At the PBEsol on HSE06 geometries level, the vacancy–O complex (V_{Si}–O_{C}) in 3C-SiC (F-43m, #216) (3C polytype, charge 0, spin 1, about C3v symmetry, nucleus: C with 4 Si at 1.88 to 1.91 Å, 2.98 Å from the atom with the most spin, mean of 6 alike) shows an isotropic ¹³C hyperfine coupling a of 5.90 MHz, an axial ¹³C hyperfine coupling b (A∥ = a + 2b) of 1.85 MHz and a net spin on the atom (in its Voronoi cell) of 0.034 electrons.
At the HISS level, an N vacancy near the interface of Al2O3 on GaN(0001) (4.1 Å into the GaN from interface 1, the Ga face, (0001), of GaN against Al2O3, total charge +1, reaction: the N vacancy + H2 → 2 H on its cations) (remark: one path at one site in one model; the H2 is bound to the site; not checked against measurements) shows a forward barrier of 0.11 eV, a reverse barrier of 2.19 eV and a reaction energy (final less initial state) of -2.07 eV.
At the DFT-LDA level, B-doped layered hexagonal AlN (8.33% of cation sites, layers held flat) (clamped to the wurtzite phase's (0001) plane at +1% biaxial strain, one quasi-random Al44B4N48 cell) (remark: not checked against measurements) shows an energy relative to the wurtzite film of 324.6 meV per formula unit.
According to optB88-vdW//rev-vdW-DF2, CH3O* → HCHO* + H* on the Si-terminated tetragonal WSi2(112) surface (remark: the same calculation in rev-vdW-DF2 missed its lab check) has an activation barrier from the adsorbed reactant of 1.76 eV.
According to rev-vdW-DF2, the bond scission of adsorbed CH3C(O)CHC(CH2)O that gives CH2C(O)CHC(CH2)O* and H* on cobalt (0001) has a C-H distance in the transition state (breaking bond) of 1.51 Å, a magnitude of the transition state's imaginary frequency (rigid slab) of 955 cm-1, a net Bader charge on the adsorbate in the transition state of -1.33 e and a zero-point correction to the forward barrier of -0.15 eV.
At the r2SCAN + T-matrix and Boltzmann transport level, a Ta-for-B substitution (Ta_{B}) in cubic BP (neutral, 2 unpaired electrons, 1e20 defects/cm³, 300 K, relaxation-time approximation) (remark: this method missed its lab check; leaves out scattering by the defect's spin or reorientation) shows a phonon frequency (below which 50% of the heat is carried) of 6.0 THz and a phonon mean free path (below which 50% of the heat is carried) of 73 nm.
At the DFT (r2SCAN) level, an unsupported (110) film with a thickness of 0.63 nm, made of Al1 Ru1 (Pm-3m, #221) (3 atomic layers, with 7.9 N atoms/nm² adsorbed in an ordered layer on the top face, 300 K, current along [1-10]) (remark: not checked against measurements) shows a ballistic conductance per width of 3.25 G₀/nm, a ballistic conductance per cross-sectional area of 0.398 ×10¹⁵ S/m², a ratio to the bulk's ballistic conductance per area of 0.292, a ratio to the bulk's conductivity (at the same constant relaxation time) of 0.157 and a ratio to the clean film's ballistic conductance (along the same crystal direction) of 0.464.
At the RPBE//rev-vdW-DF2 level, SiHCl3* dissociation to SiCl3* + H* on Si-terminated IrSi(011) (cell axes ordered b < a < c) (remark: the reactant is unbound in this method, so this means little) shows an activation barrier from the adsorbed reactant of 0.15 eV.